| formula | case | method | remark | activation energy for reaction out of the adsorbed state from the Arrhenius equation at 250 °C [eV] | log10 of the rate constant from the adsorbed state in s⁻¹ at 250 °C | log k<sub>b</sub> (base 10, backward reaction, s⁻¹) at 250 °C | log10 of the probability of reaction per gas-surface collision at 250 °C |
|---|---|---|---|---|---|---|---|
| amorphous SiO2 with 4.1 OH per nm² | reaction OH* + CF3C2H4SH → C3H4F3S* + H2O, 1.45 nm² cell, gas at 10 Pa | transition-state theory on optB88-vdW//r²SCAN+rVV10 | r2SCAN+rVV10 missed its lab check on sticking probabilities; an unconfirmed saddle; one patch of a glass that a learned potential made; the slab has a lower form; with estimated vibrations | 1.42 | -1.7 | 9.1 | -10.9 |
| a-Si<sub>3</sub>N<sub>4</sub> with 4.3 NH<sub>2</sub>/nm² and 4.3 NH/nm² | reaction [C5H7O2]* + Ru(dmbd)(CO)3 → [C5H7O2]Ru(dmbd)(CO)2* + CO (Ru(dmbd)(CO)3 = tricarbonyl(2,3-dimethylbutadiene)ruthenium) at a full inhibitor layer of acetylacetone (enol) (bound by Hacac + NH2* → C5H7O2* + NH3; 3.4 per nm²), in-plane cell area 1.16 nm², pressure of the gas 10 Pa | transition-state theory on optB88-vdW//r²SCAN+rVV10 | not checked against measurements; an unconfirmed saddle; its edge-sharing tetrahedra may be unusually reactive; one patch of a glass that a learned potential made; the slab has a lower form; with estimated vibrations | 1.52 | -0.5 | 7.8 | -12.5 |
| a-HfO<sub>2</sub> with a surface OH coverage of 6.7 per nm² | reaction [C4H10O3Si]H* + HfCp(NMe2)3 → [C4H10O3Si]Hf(C5H5)(NMe2)2* + HNMe2 (HfCp(NMe2)3 = (cyclopentadienyl)tris(dimethylamido)hafnium) at a full inhibitor layer of butyltrihydroxysilane (bound by Si(nBu)(OH)3 + OH* → SiC4H11O3* + H2O; 4.2 per nm²), less one molecule per cell,, in-plane cell area 1.19 nm², pressure of the gas 10 Pa | transition-state theory on optB88-vdW//r²SCAN+rVV10 | not checked against measurements; an unconfirmed saddle; one patch of a glass that a learned potential made; the reference layer relaxed to a lower form; with estimated vibrations | 0.11 | 9.9 | 8.5 | -0.1 |